hexagonal Hf (P6$_{3}$/mmc), Pt$_{\mathrm{Hf}}$ by r²SCAN → local magnetic moment on Pt 0 μ_B, relaxation volume -10.6 Å3, minimum Pt-Hf distance 3.04 Å